## alpha-MoSi2
r2SCAN + SOC results
remark: not checked against measurements
(ħω_p,a)²: 4.56 eV²
c-axis Drude plasma energy squared: 6.78 eV²

## CH2N(ads) → CH2(ads) + N(ads) on Si-terminated PtSi(011) (axes b < a < c)
harmonic transition-state theory on rev-vdW-DF2 results
remark: this method missed its lab check on barriers; the surface itself rearranges; a lower minimum than the products' lies just after the saddle; a much lower path may exist
log10 of the reverse rate coefficient in s⁻¹ per surface site at 300 °C, for unit coverages of the reacting species: 3.4

## adsorbed Ag cluster of size n = 6 on Ru(0001), lowest form found, unreacted with the surface
RPBE results
remark: the same calculation in r2SCAN+rVV10 missed its lab check
per-atom dissociation energy of the supported cluster into isolated adatoms: 0.05 eV
adatom detachment energy (one atom, final state an isolated adatom): 0.10 eV
energy per metal atom referenced to the bulk phase of the metal: -0.18 eV
mean adsorption energy per atom relative to free atoms (positive = exothermic): 2.20 eV
energy to split into supported clusters of 4 and 2 atoms: 0.16 eV
energy to split into supported clusters of 3 and 3 atoms: 0.14 eV

## GaN [P63mc], Si on Ga's site at the I1 stacking fault on (0001), charge +1
DFT-r2SCAN results
silicon Bader net charge at the nearest site to the fault plane: 3.14 e
shortest interatomic distance from Si at the site adjacent to the fault plane (closest site): 1.783 Å
QTAIM charge of Si at a site remote from the fault: 3.14 e
nearest-neighbor distance of Si far from the fault: 1.783 Å

## gas-phase reaction Hf(OH)(OMe)3 → Hf(OMe)3 + OH
PBE0-D3(BJ) results
remark: not checked against measurements
bond-breaking enthalpy at 298 K: 518.7 kJ/mol
ΔS of reaction at T = 298 K and p = 1 bar: 157 J/(mol K)

## the gas-phase dissociative electron attachment e⁻ + Cu(acac)(CNMe) → Cu(acac)⁻ + CNMe, CNMe: methyl isocyanide, acac: acetylacetonato
PBE0-D3(BJ)//ωB97X-D3(BJ) results
remark: not checked against measurements
thermochemical threshold Eth(0 K): 1.45 eV

## zinc-blende GeSi, Gd on Ge's site
r2SCAN with HSE06 band edges results
remark: not converged with the cell's size; a charge may not be stable; this method missed its lab check; 4f levels left out
(0/+) charge transition level above the VBM: 0.27 eV
(0/+) charge transition level below the CBM: 0.82 eV
(-/0) charge transition level above the VBM: 0.39 eV
(-/0) charge transition level below the CBM: 0.71 eV

## unsupported 6-cation-layer Hf0.5Zr0.5O2 (001) slab cleaved from the tetragonal P42/nmc phase, indexed on a 3.6 × 3.6 × 5.2 Å cell, Hf and Zr in alternate planes, 1×2 cell, bare
HSE06 on r2SCAN+rVV10 geometries results
remark: this method missed its lab check; it may have no barrier to the lower form; only metastable; the k-mesh can miss a band edge
mean bulk-based ionization potential (IP) of the top and bottom surfaces: 8.94 eV

## antipolar orthorhombic (Pbca) ZrO2 where Ge occupies 6.25% of the cation sites and uncompensated vacancies occupy 3.12% of the O sites, stress-free, one quasi-random Zr30Ge2O62 cell
r2SCAN+rVV10 results
mean Bader charge on Ge atoms: 1.36 e
mean Bader charge on Zr atoms: 2.68 e
mean Bader charge on O atoms: -1.34 e

## α-quartz SiO2 [No. 154], phosphorus substitutional on silicon (P_Si), net spin 1 μB at charge 0 and 0 μB at charge -1, in a metastable form at charge 0
HISS results
remark: one charge is never the lowest (negative U)
ΔQ (0/-1): 8.23 amu^½ Å
maximum ionic displacement between the 0 and -1 charge states: 1.29 Å

## monoclinic Ga2O3, vacancy–fluorine defect pair (V_Ga–F_O), charge -2, on the Ga site with 4 O at 1.84 to 1.87 Å, the Ga site with 4 O at 1.84 to 1.87 Å, the Ga site with 4 O at 1.84 to 1.87 Å and the O site with 3 Ga at 1.84 to 1.94 Å, atom: O with 3 Ga at 1.89 to 1.94 Å, 2.0 Å from the defect
HSE06 ΔSCF on r2SCAN geometries results
remark: such values missed their lab check
oxygen 1s core-electron binding energy minus its value at the same site in the defect-free lattice: -1.86 eV
O 1s core-level binding energy shift relative to the average over O sites in the perfect crystal: -1.76 eV

## Ru substituting for Ni at the Σ3 (112)[1-10] symmetric tilt grain boundary in CsCl-type NiAl, 4.98 solute atoms per nm²
PBEsol + Landauer transport results
remark: the same calculation in r2SCAN missed its lab check on pure metals' clean boundaries; may not be converged
additional specific resistance due to the solute: 0.374 fΩ m²
resistance–area product (RA): 0.655 fΩ m²
1 − T̄ (T̄ = mean electron transmission probability): 40.7 %
areal Landauer conductance: 0.6222 ×10¹⁵ S/m²

## InGaZnO4 quenched into the amorphous state at 270 K ps⁻¹, H atom (neighbours Zn at 1.69 Å (which has 4 O), In at 1.94 Å (5 O); nearest O at 2.39 and 2.48 Å) at an O vacancy holding one H (charge 0; as H on metal; the missing O was bonded to 1 In, 1 Ga and 1 Zn; nearest metals Zn at 1.7 Å, In at 2.1 Å, Ga at 2.5 Å, Zn at 3.2 Å and Zn at 3.5 Å)
HSE06 on r2SCAN geometries results
remark: a learned potential made the glass; this form is never the stable one in HSE06
Ns↑ − Ns↓ in the atom's PAW sphere: 0.002 electrons

## amorphous mixed oxide of indium, gallium and zinc in the atomic proportions 1:3:2, O atom (bonded to 1 In, 1 Ga and 2 Zn; 3.75 Å from the defect) at interstitial H (charge +1; as a hydroxyl; nearest metals Ga at 2.4 Å, Zn at 2.5 Å, Zn at 2.8 Å, Zn at 2.9 Å and Zn at 2.9 Å)
HSE06 on r2SCAN geometries results
remark: such values missed their lab check; a learned potential made the glass
electric quadrupole coupling constant C_Q of the O-17 nucleus: 2.95 MHz

## the reaction cyclo[C(O)CH2CHCHCHCHCHCH]* + O* → cyclo[C(O)CHCHCHCHCHCHCH]* + OH* on Cu(111)
optB88-vdW//rev-vdW-DF2 results
remark: the same calculation in rev-vdW-DF2 missed its lab check
reaction barrier referenced to the separately adsorbed reactants: 0.71 eV

## alpha-Al2O3 [R-3c], C on Al's site next to Mg on Al's site, charge 0, atom: O with 1 C at 1.28 Å, 1 Mg at 2.04 Å and 1 Al at 2.22 Å, 1.3 Å from the defect
PBEsol ΔSCF on r2SCAN geometries results
remark: such values missed their lab check
O 1s core-level binding energy shift from the defect-free crystal: 2.08 eV